With rMS-RPBEl, we obtain for FeCoPtNi (Pmmm) a mean density of states in a window of roughly ±0.2 eV centred on EF of 0.433 states/eV per atom, a Fermi-surface average of vF of 4.837 10⁵ m/s, a spin polarisation in the vicinity of the Fermi level of -17.93 % and a largest local magnetic moment (spin contribution) of 3.030 μB.
With MS2, we obtain for rutile vanadium(IV) oxide a mean density of states in a window of roughly ±0.2 eV centred on EF of 0.361 states/eV per atom, a spin polarisation in the vicinity of the Fermi level of 100 % and a largest local magnetic moment (spin contribution) of 1.099 μB.
Calculations on Ti2Rh (I4/mmm) (uniaxial strain ∥ [001]: -3%) with BLYP yield a mean density of states in a window of roughly ±0.2 eV centred on EF of 0.563 states/eV per atom and a Fermi-surface average of vF of 3.703 10⁵ m/s.
With DFT (PBEsol), we obtain for Ni7Si (Fm-3m) (-2.4% uniaxial strain along [111]) a mean density of states in a window of roughly ±0.2 eV centred on EF of 1.254 states/eV per atom, a spin polarisation in the vicinity of the Fermi level of -62.25 %, a largest local magnetic moment (spin contribution) of 0.575 μB, an energy difference ΔE with respect to the unstrained lattice of 6.886 meV atom⁻¹ and a tension-positive uniaxial stress of -8.748 GPa.
Calculations on Ag7Ge (Fm-3m) with DFT-LDA yield a mean density of states in a window of roughly ±0.2 eV centred on EF of 0.282 states/eV per atom.
With OFR2, we obtain for Fe (elemental iron) (R-3m) a mean density of states in a window of roughly ±0.2 eV centred on EF of 1.299 states/eV per atom and a Fermi-surface average of vF of 3.068 10⁵ m/s.
With HSE06 hybrid DFT, we obtain for TaCo2 (Fd-3m) (-0.75% (001) biaxial strain) a mean density of states in a window of roughly ±0.2 eV centred on EF of 0.830 states/eV per atom, a spin polarisation in the vicinity of the Fermi level of 13.10 % and a largest local magnetic moment (spin contribution) of 1.521 μB.
Calculations on Nb5CoZn4 (P4/mmm) (same cell size and shape as Hf5CoZn4) with r2SCAN meta-GGA yield a mean density of states in a window of roughly ±0.2 eV centred on EF of 0.805 states/eV per atom, a spin polarisation in the vicinity of the Fermi level of 3.31 %, a single-crystal elastic constant C11 of 70.29 GPa, a single-crystal elastic constant C12 of 115.8 GPa, a single-crystal elastic constant C13 of 136.0 GPa and a single-crystal elastic constant C33 of 52.20 GPa.
With HSE06 hybrid DFT, we obtain for ZrV2N (P4/nmm) a mean density of states in a window of roughly ±0.2 eV centred on EF of 0.681 states/eV per atom.
With DFT (PBEsol), we obtain for SrAg2Si2 (I4/mmm) a mean density of states in a window of roughly ±0.2 eV centred on EF of 0.296 states/eV per atom.
With rev-vdW-DF2, we obtain for Cr2Te2ClI (Pmm2) a mean density of states in a window of roughly ±0.2 eV centred on EF of 0.265 states/eV per atom, a spin polarisation in the vicinity of the Fermi level of 73.48 % and a largest local magnetic moment (spin contribution) of 3.099 μB.
Calculations on Al5P4Sb (R3m) (+1.5% uniaxial deformation along [0001], cell otherwise fixed) with WC yield a mean density of states in a window of roughly ±0.2 eV centred on EF of 0.045 states/eV per atom.
With OFR2, we obtain for Mo3Pt4Co (Cmm2) a mean density of states in a window of roughly ±0.2 eV centred on EF of 0.878 states/eV per atom.
Calculations on Au2CuIn4 (C2/m) (at 1 GPa) with r2SCAN meta-GGA yield a mean density of states in a window of roughly ±0.2 eV centred on EF of 0.356 states/eV per atom.
Calculations on La4RuNi3 (Pmm2) (same cell size and shape as La4RuAu3) with HSEsol yield a mean density of states in a window of roughly ±0.2 eV centred on EF of 0.627 states/eV per atom.
With DFT (PBEsol), we obtain for Co3AgCu4 (Cm) a mean density of states in a window of roughly ±0.2 eV centred on EF of 0.873 states/eV per atom, a spin polarisation in the vicinity of the Fermi level of -58.06 % and a largest local magnetic moment (spin contribution) of 1.654 μB.
With r²SCAN-L, we obtain for A15 Ti3Ir (uniaxial strain ∥ [110]: +2.25%) (remark: doubtful: the cells may differ in a second way, such as a distortion that only some of them made, so their differences needn't come from the stated change) a mean density of states in a window of roughly ±0.2 eV centred on EF of 1.243 states/eV per atom.
With r²SCAN+D3(BJ), we obtain for Hf2VS2Se4 (Cm) (+2% (001) biaxial strain) a mean density of states in a window of roughly ±0.2 eV centred on EF of 0.310 states/eV per atom, a spin polarisation in the vicinity of the Fermi level of 75.65 %, a largest local magnetic moment (spin contribution) of 1.383 μB, an energy difference ΔE with respect to the unstrained lattice of 6.134 meV atom⁻¹ and an average in-plane stress (tensile positive) of 2.327 GPa.
With DFT (PBEsol), we obtain for Hf2S (dihafnium sulfide) (P63/mmc) (uniaxial strain ∥ [1-100]: -0.8%) (remark: doubtful) a mean density of states in a window of roughly ±0.2 eV centred on EF of 0.463 states/eV per atom.
Calculations on B11 TiAu (P4/nmm) (uniaxial strain ∥ [001]: +1.6%) with vdW-DF yield a mean density of states in a window of roughly ±0.2 eV centred on EF of 0.544 states/eV per atom and a Fermi-surface average of vF of 4.006 10⁵ m/s.
Calculations on TiMoIr4Ag2 (P-4m2) with HSE06 hybrid DFT yield a mean density of states in a window of roughly ±0.2 eV centred on EF of 0.390 states/eV per atom.
With DFT (PBEsol), we obtain for Co2Ru2GeSi (P4mm) (same cell size and shape as Co2Ni2GeSi) a mean density of states in a window of roughly ±0.2 eV centred on EF of 1.216 states/eV per atom, a single-crystal elastic constant C11 of 473.6 GPa, a single-crystal elastic constant C12 of 424.9 GPa, a single-crystal elastic constant C13 of 299.8 GPa, a single-crystal elastic constant C33 of 601.6 GPa and a single-crystal elastic constant C44 of -3271 GPa.
With r2SCAN meta-GGA, we obtain for Co3PdGe4 (C2/m) a mean density of states in a window of roughly ±0.2 eV centred on EF of 0.570 states/eV per atom, a Hill shear modulus of 69.44 GPa, an aggregate Young's modulus Y (VRH) of 182.3 GPa, a Voigt-Reuss-Hill Poisson ratio ν_VRH of 0.313, a longitudinal sound speed in the polycrystalline material of 5.412 km/s and a transverse acoustic velocity vT in polycrystalline form of 2.825 km/s.
Calculations on CrPt5As (P4/mmm) with r2SCAN meta-GGA yield a mean density of states in a window of roughly ±0.2 eV centred on EF of 0.735 states/eV per atom, a spin polarisation in the vicinity of the Fermi level of 70.68 % and a largest local magnetic moment (spin contribution) of 3.081 μB.